At the r²SCAN level, Si(V) in vanadium aluminium carbide MAX phase [P63/mmc] (1-in-16 replacement) shows a lattice constant a of 2.881 Å, a lattice constant c of 13.14 Å, a mean distance from the doped site to its 3 nearest neighbours of 1.956 Å and a change in volume per atom of -0.090 %.
According to r²SCAN, Li4OBr2 [Fmmm] has a volume of 14.9 Å³/atom.
At the GGA-PBEsol level, the (101) surface of Ti2TaCo3 [P4/mmm] (8.2 Å film) shows a work function of 3.87 eV.
According to r2SCAN+rVV10, Ni-site vanadium in LaNiO3 [R-3c] (1-in-8 replacement) has a spin polarisation near the Fermi level of 88.56 %, a net spin moment of the cell of 9 μB and a largest spin moment on one atom of 1.379 μB.
At the HSE level, Na2TiTeO6 [R3] shows a theoretical widest gap near the Fermi level of 4.485 eV and a theoretical gap between filled and empty levels of 4.485 eV.
At the DFT-LDA level, V(Cd)^{0} in Cd2HgZnSe4 [P-4m2] (32-atom supercell) shows a theoretical widest gap near the Fermi level of 0.203 eV and a theoretical gap between filled and empty levels of 0.000 eV.
At the GGA-PBEsol level, Ta substituting for Mo in HfZr2MoC4 [R3m] (1 in 4) shows a substitution energy of -1.53 eV.
According to r²SCAN, the (110) surface of FeNi5 [P4/mmm] (3.5 Å film) has a density of states within about 0.2 eV of the Fermi level of 1.095 states/eV per atom, a spin polarisation near the Fermi level of -65.81 % and a largest spin moment on one atom of 3.334 μB.
At the DFT-LDA level, Cu(Ag) (10-fold site) in SrAg8Ga4 [P-1] (1-in-16 replacement) (remark: doubtful: it includes the strain energy of another functional's geometry) shows a substitution energy of 0.17 eV.
At the HSE level, the (100) surface plane of Fe3Co [P4/nmm] (5.6 Å slab) shows a density of states within about 0.2 eV of the Fermi level of 0.295 states/eV per atom, a spin polarisation near the Fermi level of -7.17 % and a largest spin moment on one atom of 3.335 μB.
At the GGA-PBEsol level, the (11-20) surface plane of MgTiN2 [R-3m] (7.5 Å slab) shows a surface energy of 2.67 J/m2.
According to r²SCAN, V(Au)^{0} (site 4 of 4) in Au4AgCu2Sn5 [P3m1] (36-atom supercell) has a density of states within about 0.4 eV of the Fermi level of 0.369 states/eV per atom.